Calculated properties

## regular O atom (as a self-trapping site) near the interface of SiO2 on the polar faces of 4H-SiC (model 3), 1.0 Å into the amorphous SiO2 from interface 1, the Si face, (0001), of 4H-SiC against SiO2, at a site bonded to 2 Si, Fermi level at the VBM of 4H-SiC
HSE06 results
remark: one site in one model; not checked against measurements
E_f(0) vs. as-built neutral site: 0.00 eV

## regular O atom (as a self-trapping site) near the interface of amorphous HfO2 on amorphous InGaZn4O7, 3.7 Å into the amorphous HfO2 from interface 1, at a site bonded to 2 Hf, Fermi level at the VBM of amorphous InGaZn4O7
HSE06 results
remark: one site in one model; not checked against measurements
E_f(+2) vs. as-built neutral site: -2.28 eV
E_f(+1) vs. as-built neutral site: -1.10 eV
E_f(0) vs. as-built neutral site: 0.00 eV

## normal Si-Si bond near the SiO2/Si0.5Ge0.5(001) interface (relaxed Si0.5Ge0.5), 0.5 Å into the Si0.5Ge0.5 from interface 1, at a site bonded to 1 Ge + 1 O + 2 Si, Fermi level at the VBM of Si0.5Ge0.5
HSE06 results
remark: one site in one model; not checked against measurements
E_f(0) vs. as-built neutral site: 0.00 eV

## normal Si-Si bond near the SiO2/Si0.25Ge0.75(001) interface (relaxed Si0.25Ge0.75), 1.3 Å into the Si0.25Ge0.75 from interface 2, at a site bonded to 1 Ge + 2 O + 1 Si, Fermi level at the VBM of Si0.25Ge0.75
r2SCAN results
remark: one site in one model; not checked against measurements
E_f(0) vs. as-built neutral site: 0.00 eV

## regular Si atom (as a self-trapping site) near the interface of HfO2/SiO2 on Si0.75Ge0.25(001) strained to Si, 0.2 Å into the amorphous HfO2 from interface 2, the first interface of SiO2 with HfO2, at a site bonded to 4 O, Fermi level at the VBM of Si0.75Ge0.25
HISS results
remark: one site in one model; not checked against measurements
E_f(0) vs. as-built neutral site: 0.00 eV